| Crystal | Symmetry | Case | Functional | Remark | Result |
|---|---|---|---|---|---|
| zinc-blende InP | F-43m | P on In's site next to a vacancy of In, charge -1, atom: P with 4 P at 2.18 to 2.26 Å, part of the defect | r2SCAN ΔSCF | such values missed their lab check, which had only other elements; one k-point can split like atoms by about 0.3 eV | P 2p core-level binding energy shift from the defect-free crystal 2.91 eV; P 2p BE shift due to initial-state effects, relative to the perfect lattice 2.72 eV; final-state relaxation contribution to the P 2p BE shift from the perfect-lattice value 0.19 eV |
| decomposition of CH3CH2OH* into CH2CH2OH* and H* over Ir(111) with MeCp preadsorbed at 1.9 × 10¹⁴ cm⁻² | - | slab cell with a surface area of 1.61 nm² | harmonic transition-state theory on RPBE//rev-vdW-DF2 | - | log10 of the backward rate constant in site⁻¹ s⁻¹ at 300 °C and unit coverages 5.0 |
| amorphous In-Ga-Zn oxide (In:Ga:Zn = 2:3:1) | - | H atom (of a hydroxyl; nearest O at 0.977 and 2.20 Å; its O has Ga at 1.90 Å (which has 5 O), In at 2.22 Å (6 O), In at 2.54 Å (4 O)) at interstitial H (charge -1; as a hydroxyl; nearest metals Ga at 2.3 Å, In at 2.7 Å, In at 2.8 Å, In at 3.1 Å and Ga at 3.2 Å) | HSE06 on r2SCAN geometries | such values missed their lab check, which had only other elements; a learned potential made the glass; it may ionize in a larger cell; metals trap two of the electrons, and in HSE06 such forms are almost never as stable as charge +1 | ²H quadrupole coupling C_Q (eQV_zz/h) 0.266 MHz; electric-field-gradient (EFG) asymmetry η 0.07 |
| amorphous In-Ga-Zn oxide (In:Ga:Zn = 3:1:1) | - | O atom (bonded to 1 In and 3 Ga; 2.90 Å from the defect) at interstitial H (charge +1; as a hydroxyl; nearest metals Ga at 2.4 Å, In at 2.6 Å, Ga at 2.6 Å, In at 2.9 Å and In at 2.9 Å) | LAK on r2SCAN geometries | such values missed their lab check; a learned potential made the glass | NQCC C_Q for ¹⁷O 2.80 MHz |
| monoclinic ZrO2 | #14 | nearest-neighbor Ge(Zr)–F(O) pair, charge 0, spin 1/2, on the O site with 3 Zr at a mean 2.09 Å, about C1 symmetry, nucleus: O with 1 Ge at 1.83 Å and 2 Zr at 2.07 to 2.17 Å, 1.83 Å from the atom with the most spin | PBEsol on HSE06 geometries | this charge is never the stable one | a_iso(¹⁷O) -39.8 MHz; anisotropic part b of the ¹⁷O hyperfine interaction (A∥ = a_iso + 2b) -11.3 MHz; oxygen-17 quadrupole coupling constant (QCC) -3.71 MHz; net spin within the atom's Voronoi cell 0.071 electrons |
| non-crystalline Ga-Zn oxide of metal composition Ga:Zn = 2:1 | - | Ga atom (bonded to 4 O; 3.90 Å from the defect) at interstitial H (charge +1; as a hydroxyl; nearest metals Zn at 2.3 Å, Ga at 2.4 Å, Ga at 2.9 Å, Zn at 3.0 Å and Ga at 3.1 Å) | HSE06 on r2SCAN geometries | such values missed their lab check; a learned potential made the glass; includes a lasting rearrangement of the glass | ⁷¹Ga quadrupole coupling constant (C_Q) 23.2 MHz |
| OH-terminated α-cristobalite SiO2(101) with 4.9 single Si-OH groups per nm² | - | band of the Si-O stretch of OH bonded to Si (mixed with the motion of the slab's own bonds; the lower in wavenumber of 2 such; one mode per cell) at the reacting site before the step O-HfCl3* + HCOOH → O-HfCl2(O2CH)* + HCl (earlier: HfCl4 binds at O-H and loses Cl as HCl), 1.6 nm² per periodic cell | r2SCAN+rVV10 | not checked against measurements | IR intensity per cell with the field normal to the surface 38 km/mol |
| pristine aluminum (111) substrate | - | Cl atom (in AlCl2; bonded to Al) of the adsorbed product of the step AlCl3 → AlCl2* + Cl*, coverage = 0.91/nm2 | PBEsol ΔSCF on r2SCAN+rVV10 geometries | not checked against measurements; the product may have lower forms | ΔBE(Cl 2p3/2) vs. Cl bonded to Al in AlCl3(g) (adsorbate-free surface work function Φ added) -3.47 eV |
| the gas-phase protolysis WH3(O)Cl + H2 → WH4(O) + HCl | - | - | collision-limit rate theory on r2SCAN-D4//ωB97X-D3(BJ) | the same calculation in ωB97M-V missed its lab check on rates; no saddle was found, and the real rate may be far lower | upper bound on log10(k∞/cm³ molecule⁻¹ s⁻¹) at 100 °C -35.1; upper bound on log10(k∞/cm³ molecule⁻¹ s⁻¹) at 200 °C -29.3; upper bound on log10(k∞/cm³ molecule⁻¹ s⁻¹) at 300 °C -25.6; upper bound on log10(k∞/cm³ molecule⁻¹ s⁻¹) at 400 °C -23.0 |
| CH3 adsorbed on Al-terminated Al3Ta(110) precovered with 8.6 CH3O per nm² | - | 1.4 nm² cell | rev-vdW-DF2 | the surface itself rearranges; the layer rearranges into a higher form than its reference, and a lower one may exist; the layer has a lower arrangement that the search missed | shortest adsorbate-to-substrate C–Al bond distance 2.01 Å; adsorbate C–H bond length 1.10 Å |
| Ga2O3 in the amorphous state | - | O atom (bonded to 3 Ga; 2.23 Å from the defect) at an O vacancy with one H 2.3 Å away (charge -1; as H on metal; the missing O was bonded to 3 Ga; the metals nearest to the vacant site are Ga at 1.0 Å, Ga at 1.7 Å, Ga at 3.0 Å, Ga at 3.5 Å and Ga at 3.6 Å) | LAK on r2SCAN geometries | such values missed their lab check; a learned potential made the glass; metals trap two of the electrons; includes a lasting rearrangement of the glass; the sign means little, as η is near 1 | NQCC C_Q for ¹⁷O -3.60 MHz |
| adsorbed CoCl2 on CoSi(100) (mixed Co/Si termination, 13.7 Si/nm² preadsorbed) | - | slab cell with a surface area of 1.17 nm² | optB88-vdW//rev-vdW-DF2 | the same calculation in rev-vdW-DF2 missed its lab check on clean surfaces; it may split as it lands | surface binding energy of the adsorbate, Eb (negative if bound) -3.58 eV; E_ads − E_ads(clean surface), positive if weaker 0.27 eV |
| the reaction SiH3N(CH3)2* → N(CH3)2* + SiH3* on Si-terminated TaSi2(10-12) precovered with 3.9 N(CH3)2 per nm² | - | 1.53 nm² cell | harmonic transition-state theory on optB88-vdW//rev-vdW-DF2 | the same calculation in rev-vdW-DF2 missed its lab check on clean surfaces' barriers; the barrier may be far too high, as the path may not begin at the reactant's lowest pose; the layer rearranges into a higher form than its reference, and a lower one may exist; a lower path, on which other bonds change too, may exist; may be too fast, as any rise to the separated fragments isn't counted | log10 γ (reaction probability per gas-phase collision with the surface, no blocking by the layer, 300 °C) -13.1 |
| 4H-SiC | - | nearest-neighbor F(i)–V(Si) pair, h configuration on the Si sublattice, M(q = +1) = 0 μ_B, M(q = 0) = 1 μ_B | HSE06 | the same atoms are lower as another defect; the spin is unsure; such values missed their lab check | Franck–Condon shift dFC in charge state +1, from the geometry of charge state 0 0.30 eV; Huang-Rhys parameter for charge state +1, from the relaxed geometry of charge state 0 6.0; effective vibrational quantum ħΩ at charge +1 along the generalized coordinate Q between charge states +1 and 0 40 meV; Franck–Condon shift dFC in charge state 0, from the geometry of charge state +1 0.38 eV; Huang-Rhys parameter for charge state 0, from the relaxed geometry of charge state +1 7.7; effective vibrational quantum ħΩ at charge 0 along the generalized coordinate Q between charge states +1 and 0 42 meV |
| rutile GeO2 | #136 | Ni(Ge) defect, charge -1, spin 1/2, about D2h symmetry, nucleus: Ge with 6 O at 1.87 to 1.94 Å, 3.4 Å from the atom with the most spin, mean of 4 alike | DD-PBE0 on HSE06 geometries | the isotropic part lacks core polarization | isotropic component of the germanium-73 hyperfine tensor -1.48 MHz; ⁷³Ge dipolar hyperfine constant T (A∥ = a_iso + 2T) -0.06 MHz |
| tetragonal SrTiO3 | I4/mcm | vanadium (V, which isn't a vacancy) on Ti's site, net spin 1 μB at charge 0 and 2 μB at charge -1 | r2SCAN | depends on the cell's size; may include a distortion of the host itself; this method missed its lab check | (-/0) charge transition level above the VBM 2.03 eV; (-/0) charge transition level below the CBM 0.27 eV |
| clean AlN(10-10) | - | ordered monolayer of the amine C6H7N (R-NH2 → RNH2*, R = phenyl), 2.59 × 10¹⁴ molecules/cm², 2 per cell | r2SCAN+rVV10 on rev-vdW-DF2 geometries | this kind of calculation missed its lab check; such changes were mostly too negative; protons moved, so the layer isn't quite the equation's product | WF shift vs. uncoated substrate (flat-band vacuum-level step) -0.82 eV |
| bare Ru(0001) | - | N atom (bonded to 2 C and Hf) of intact adsorbed Hf(NEt2)4, coverage 0.63 per nm² | r2SCAN on r2SCAN+rVV10 geometries | - | N Bader charge (ground state) -1.27 e |
| baddeleyite-type HfO2 | - | Si(i) defect | HSE06 | a lower state may be missing; this method missed its lab check | q_min (lowest stable charge state) -2 e |
| dissociative electron capture by gaseous TeCl(NiPr2) to form the TeCl⁻ anion and neutral NiPr2 | - | - | B2GP-PLYP-D3(BJ)//ωB97X-D3(BJ) | not checked against measurements | thermochemical reaction threshold ΔE(0 K) -0.21 eV |
| orthorhombic (Pca2_1) Hf0.5Zr0.5O2(001) ferroelectric capacitor with Ti-terminated TiN(111) electrodes at zero bias | - | 8 cation planes thick, ordered alloy, rock-salt TiN strained to fit the film, abrupt single-domain model, polarization counted from cubic fluorite, with 1 O removed for each outermost cation at its top interface, at the bottom electrode | r2SCAN+rVV10 | this method missed its lab check; a band edge is near the Fermi level in r2SCAN+rVV10, so carriers may spill into the film; electrons in the film probably pin an interface's barrier; includes any change in the interface's bonding | ferroelectric modulation of the electron barrier height (polarisation away from minus towards the electrode) 0.42 eV |
| La2O3(0001) (hexagonal, hydroxylated, 10.0 OH/nm²) | - | band of the O-H stretch of weakly hydrogen-bonded OH bonded to Hf and two La (one mode per cell) at the reacting site after the step O-H* + O-HfCl3* → (O)2HfCl2* + HCl (earlier: HfCl4 binds at O-H and loses Cl as HCl), 1.2 nm² per periodic cell | r2SCAN+rVV10 | such values missed their lab check in r2SCAN+rVV10; one of several forms of this termination; the product may have lower forms; rough for a hydrogen-bonded group | anharmonic wavenumber ν̃_anh (Morse approximation) 3507 1/cm |
| non-crystalline Ga-Zn oxide of metal composition Ga:Zn = 1:5 | - | O atom (bonded to 4 Zn at 1.96 to 2.03 Å) (the higher in coupling of 2 such), sample 3, generated by quenching, no defect introduced | LAK on r2SCAN geometries | such values missed their lab check; a learned potential made the glass | NQCC C_Q for ¹⁷O 2.59 MHz |
| SiH3SiH2SiH2 adsorbed on Si-terminated tetragonal MoSi2(112) precovered with 3.6 (Cp) per nm² | - | slab cell with a surface area of 1.65 nm² | rev-vdW-DF2 | this method missed its lab check on clean surfaces; the layer rearranges into a higher form than its reference, and a lower one may exist; the search may have missed a lower arrangement of the layer | formation energy ΔEf with respect to gaseous SiH4 and H2 -0.07 eV |
| hydroxyl-terminated α-Al2O3(0001) at a bridging OH coverage of 15.3 nm⁻² | - | O atom (in a molecule with no bond to the surface; bonded to C; one of 3 alike) of intact adsorbed tricarbonyl(1,3-cyclohexadiene)ruthenium, coverage = 0.73/nm2 | r2SCAN ΔSCF on r2SCAN+rVV10 geometries | its lab check passed, but had no case like this | EB(O 1s) (adsorbate-free surface E_vac = 0, calibrated to one experimental line) 538.29 eV; ΔBE(O 1s) vs. the substrate peak 4.05 eV; O 1s CLS in the initial-state approximation, relative to the substrate peak 4.07 eV; final-state term of ΔEB(O 1s) relative to the substrate peak -0.02 eV |
| reaction Rh(Cp)* → Rh(cyclo[CCHCHCHCH])* + H* on Al/Rh-terminated RhAl(110) precovered with 2.0 Al(CH3) per nm² | - | slab cell with a surface area of 1.01 nm² | harmonic transition-state theory on optB88-vdW//rev-vdW-DF2 | the same calculation in rev-vdW-DF2 missed its lab check on clean surfaces' barriers | log10 of the forward rate constant in s⁻¹ at 200 °C 1.1; log10 of the forward rate constant in s⁻¹ at 300 °C 3.1; log10 of the forward rate constant in s⁻¹ at 400 °C 4.6 |
| non-crystalline Ga-Zn oxide of metal composition Ga:Zn = 5:1 | - | Ga atom (with a share of the trapped electrons; neighbours O at 1.86, 1.88 and 1.98 Å; nearest metal Ga at 2.38 Å; 1.7 Å from the defect) at an O vacancy with one H 3.9 Å away (charge -1; as H on metal; the missing O was bonded to 2 Ga and 2 Zn; the metals nearest to the vacant site are Ga at 1.4 Å, Ga at 1.7 Å, Ga at 2.1 Å, Ga at 3.0 Å and Ga at 3.6 Å) | LAK ΔSCF on r2SCAN geometries | not checked against measurements; a learned potential made the glass; metals trap two of the electrons; without the cell's charged background, about 0.2 eV higher per unit of positive charge | core-electron binding energy shift ΔCEBE of Ga 2p from the Ga mean in the defect-free film -0.54 eV |
| V_O–F complex near the o-Hf0.5Zr0.5O2(100)/a-SiO2 interface | - | d = 1.8 Å from interface 1, in the o-Hf0.5Zr0.5O2 region | HSE06 | one site in one model; shallow levels aren't counted | lowest-energy charge state with the Fermi level at the valence-band maximum of orthorhombic Hf0.5Zr0.5O2 1 e; stable charge state with the Fermi level at the CBM of orthorhombic Hf0.5Zr0.5O2 0.00 e |
| polar orthorhombic (Pca21) Hf0.5Zr0.5O2 with Al on 6.25% of the cation sites and Ta on 6.25% of the cation sites | - | (001)-oriented film at 0% epitaxial strain, biaxial, one Hf14Zr14Al2Ta2O64 special quasirandom structure, uniform switching through the t-phase | r2SCAN | the same calculation in r2SCAN+rVV10 missed its lab check; the tetragonal structure is distorted; real films switch at far lower fields | Ec,int from the path's maximum slope, forward direction 9.5 MV/cm; intrinsic coercive field for backward switching, from the steepest slope of the energy path 10.8 MV/cm |
| O-vacancy complex with 2 N in place of 2 neighboring O, near the interface between amorphous La2O3 and the amorphous SiO2 beneath it | - | a-La2O3 side of interface 1, d = 1.8 Å | HISS | one site in one model; a metastable level in HSE06; the glass itself may hold the carrier; involves a charge at which two N have bonded as N2 or its anion; the defect moves or rebonds away from this site; includes a wider rearrangement of the stack; an unsure charge correction; the same calculation in HSE06 missed its lab check | defect level (+2/+1) above EV of a-La2O3 4.91 eV |
| gaseous SeH(hmds) | - | name: (bis(trimethylsilyl)amido)hydridoselenium | binary-encounter-Bethe (BEB) theory on Hartree-Fock orbitals with an ωB97M-V threshold | not checked against measurements | electron energy E_max at peak ionization cross section 70 eV |
| amorphous InGaZnO_x (In/Ga/Zn molar ratio 4/1/1) | - | Zn atom (bonded to 4 O; 2.36 Å from the defect) at interstitial H (charge -1; as a hydroxyl; nearest metals Zn at 2.4 Å, In at 2.7 Å, In at 3.1 Å, Ga at 3.1 Å and Ga at 3.2 Å) | r2SCAN | not checked against measurements; a learned potential made the glass; it may ionize in a larger cell; metals trap two of the electrons, and in HSE06 such forms are almost never as stable as charge +1; includes a lasting rearrangement of the glass; without the cell's charged background, about 0.2 eV higher per unit of positive charge; with the core hole its sign may differ | initial-state contribution to the Zn 1s binding energy shift from the average over Zn atoms in the defect-free film -0.09 eV; initial-state Zn 1s core-level shift (CLS) from the same atom's binding energy in the pristine structure 0.23 eV |